{"formula": "Si3Ge (P-4m2) with In on 12.5% of the Ge sites (1.5×10²¹ cm⁻³)", "case": "ordered alloy, periodic array of neutral dopants, at the undoped r2SCAN lattice, no spin-orbit coupling", "xc": "r2SCAN meta-GGA", "remark": "not checked against measurements", "unfolded spectral weight at the Fermi level [%]": 66, "site-projected band weight on In (Fermi surface) [%]": 12, "site-projected band weight at the Fermi surface (replaced atom, before doping) [%]": 4.2}
{"formula": "SiGe:Tl (F-43m, [Tl] = 1.5×10²¹ cm⁻³, 6.25% of the Si sublattice)", "case": "chemically ordered alloy, periodic neutral impurities, r2SCAN lattice of the undoped host, spin-orbit coupling neglected", "xc": "r2SCAN meta-GGA", "remark": "not checked against measurements", "unfolded spectral weight at the Fermi level [%]": 62, "site-projected band weight on Tl (Fermi surface) [%]": 10, "site-projected band weight at the Fermi surface (replaced atom, before doping) [%]": 2.5}
{"formula": "P-4m2 phase of Si₃Ge with tellurium substituted for 2.08% of its germanium atoms (2.5×10²⁰ dopants per cm³)", "case": "atomically ordered alloy, neutral dopants on a regular lattice, r2SCAN cell of the dopant-free crystal, SOC off", "xc": "r2SCAN meta-GGA", "remark": "not checked against measurements", "unfolded spectral weight at the Fermi level [%]": 53, "site-projected band weight on Te (Fermi surface) [%]": 9.7, "site-projected band weight at the Fermi surface (replaced atom, before doping) [%]": 0.9}
{"formula": "Bi-doped SiGe (F-43m, 7.3×10²⁰ cm⁻³, 3.12% of Ge sites substituted)", "case": "atomically ordered alloy, neutral dopants on a regular lattice, r2SCAN cell of the dopant-free crystal, SOC off", "xc": "TASK on r2SCAN geometries", "remark": "not checked against measurements", "unfolded spectral weight at the Fermi level [%]": 64, "site-projected band weight on Bi (Fermi surface) [%]": 8.9, "site-projected band weight at the Fermi surface (replaced atom, before doping) [%]": 1.6}
{"formula": "Ti-substituted InGaZnO₄ (R3m, 11.1% of the Ga sublattice, 1.4×10²¹ cm⁻³)", "case": "crystal with separate Ga and Zn layers, neutral dopants in a periodic supercell, undoped r2SCAN lattice parameters, without SOC", "xc": "LAK on r2SCAN geometries", "remark": "not checked against measurements", "unfolded spectral weight at the Fermi level [%]": 70, "site-projected band weight on Ti (Fermi surface) [%]": 19, "site-projected band weight at the Fermi surface (replaced atom, before doping) [%]": 1.9}